Calculated properties

crystal  space group  theory  result
Sc$_{3}$PtMn$_{2}$  P4/mmm  GGA-PBEsol  energy of formation -0.34 eV/atom
KMg$_{4}$Bi$_{3}$  P4/mmm  GGA-PBEsol  shear modulus (Hill average) 8.48 GPa; Young's modulus (Hill average) 22.68 GPa; elastic constant C11 55.70 GPa; elastic constant C12 9.18 GPa; elastic constant C13 11.17 GPa